Calculated properties

r²SCAN predicts that LaCoC2 (Cc, No. 9) has an average nearest-neighbor distance for carbon atoms of 1.364 Å.
r²SCAN predicts that Si8Ge3C3Sn2 (Pm) has an average nearest-neighbor distance for carbon atoms of 1.981 Å and an average nearest-neighbor distance for germanium atoms of 2.324 Å.